Computed values

| crystal | symmetry | method | mean atomic volume [Å³ per atom] |
|---|---|---|---|
| NaLiNb2S6 | R32 | PBEsol | 19.8 |